Computed values

Calculations on orthorhombic MnSnS2 [Pnma, no. 62] with r²SCAN+rVV10 yield a computed Eg^dir of 1.86 eV.